Simulation summary

KNiVO4·H2O [Pmn21] by r2SCAN+U → cell volume per atom 11.4 Å3/atom
MnTaB4 [P6/mmm, hexagonal] by r2SCAN → ΔEf -0.52 eV/atom